{"compound": "SnHfBa4O8", "space_group": "Cmmm", "method": "DFT-LDA", "remark": "doubtful: it includes the strain energy of another functional's geometry", "mixing enthalpy with respect to I4/mmm Ba2SnO4 and I4/mmm Ba2HfO4 [meV/atom]": -7.953}